Simulation summary

## WOCl4(ads) → WCl4(ads) + O(ads) on tetragonal WSi2(112) (Si termination, Si precoverage 14.5 nm⁻²), A = 1.24 nm²
optB88-vdW//rev-vdW-DF2 results
remark: the same calculation in rev-vdW-DF2 missed its lab check on clean surfaces' barriers; the barrier may be too high, as the path starts above the reactants' lowest state; the saddle has no imaginary mode on a rigid slab; the search may have missed a lower arrangement of the layer; the clean surface was searched harder than the layer; further bonds break past the saddle
transition-state energy relative to that on the clean surface, both referenced to the gas phase: -0.07 eV

## Hf_Si defect 4.6 Å beneath the Si/Ti-terminated (131) surface of C54 TiSi2, c > b > a cell setting
r²SCAN+rVV10 on rescaled rev-vdW-DF2 geometries results
remark: the same calculation in rev-vdW-DF2 missed its lab check on pure metals
substitution energy E_sub (Hf on the Si site, elemental solid reference states): 1.26 eV

## reaction NH* → H* + N* on Al/Ni-terminated NiAl(110) precovered with 7.5 Al(CH3) per nm², A = 0.94 nm²
r²SCAN+rVV10//rev-vdW-DF2 results
remark: not checked against measurements; an adsorbed state may be short-lived
surface reaction energy ΔE, each adsorbate in its own cell: 0.78 eV

## near-interface V_Si-4H complex at SiO2 on Si0.75Ge0.25(001) coherently strained to Si, 3.5 Å deep in Si0.75Ge0.25, measured from interface 1
HSE06 results
remark: one site in one model; shallow levels aren't counted
charge state stable throughout the band gap of Si0.75Ge0.25: 0.00 e

## monoclinic (P21/c) HfO2 with Y on 6.25% of the cation sites and Mo on 3.12% of the cation sites, stress-free, one quasi-random Hf29Y2MoO64 cell
HSE06 results
remark: not checked against measurements
minimum pseudocubic lattice parameter: 5.140 Å
intermediate pseudocubic lattice parameter: 5.183 Å
long-axis lattice parameter of the pseudocubic cell: 5.321 Å

## amorphous HfO2 on an amorphous In3GaZn2O8 substrate, Hf atom (bonded to 6 O at 1.98 to 2.26 Å; 2.6 Å from the defect's centre; 3.0 Å into the amorphous HfO2 from the interface) at interstitial H (charge +1; 0.7 Å into the amorphous HfO2 from the interface) in a stack
PBEsol ΔSCF on HSE06 geometries results
remark: atoms' shifts narrowly missed their lab check; one small model of the interface; the frozen core made Hf's shifts 21% too large in test molecules
Hf 4f chemical shift relative to the same atom in the absence of the defect: 0.33 eV
initial-state Hf 4f binding energy shift relative to the same atom in the defect-free structure: 0.31 eV
screening part of the defect-induced Hf 4f core-level shift (same atom, with vs. without the defect): 0.02 eV

## reaction of W(CH3)6 with SiH4 to form W(SiH3)(CH3)5 and CH4 in the gas phase
ωB97M-V//ωB97X-D3(BJ) results
remark: not checked against measurements
ΔH of reaction at 298 K: -59.2 kJ/mol
reaction Gibbs energy ΔrG at 100 °C and 1 bar: -61.1 kJ/mol
reaction Gibbs energy ΔrG at 200 °C and 1 bar: -61.6 kJ/mol
reaction Gibbs energy ΔrG at 300 °C and 1 bar: -62.0 kJ/mol
reaction Gibbs energy ΔrG at 400 °C and 1 bar: -62.4 kJ/mol

## low-density amorphous InGaZnO4 (4.75 g/cm³), O atom (bonded to 1 In, 1 Ga and 1 Zn; 3.73 Å from the defect) at two interstitial H from a split H2 (charge 0; as one H on metal and a hydroxyl; the metals nearest to either H are Zn at 1.9 Å, In at 1.9 Å, Ga at 2.4 Å, In at 2.5 Å and Zn at 3.2 Å)
r²SCAN results
remark: not checked against measurements; a learned potential made the glass; with the core hole its sign may differ
initial-state contribution to the O 1s binding energy shift from the average over O atoms in the defect-free film: 0.27 eV
initial-state chemical shift of the O 1s XPS binding energy from the same atom's defect-free value: 0.42 eV